Calculated properties

PBEsol predicts that a tin atom occupying a palladium lattice site (SnPd) (site 1 of 4) in keithconnite (Pd20Te7) (1 of 20 replaced) has an average DOS within approximately ±0.4 eV of the Fermi level of 0.475 states/eV per atom.